silver (+1.6% axial strain along [111] at fixed cross-section) was studied in DFT-r2SCAN, where its average nearest-neighbor distance equals 2.902 Å, its shortest Ag–X distance (X in the first shell) equals 2.902 Å and its longest Ag–X distance (X = first-shell neighbor) equals 2.933 Å. Within DFT-PBEsol, Rb$_2$LiIrI$_6$ (space group P$\bar{3}$m1) (at 4 GPa) (remark: without LO-TO splitting) is found to have a highest Γ-point phonon frequency of 309 cm⁻¹.